Simulation summary

At the DFT (r2SCAN) level, NaSc2F7 (space group Cmmm) shows a computed smallest direct band-gap energy Eg,dir of 6.65 eV.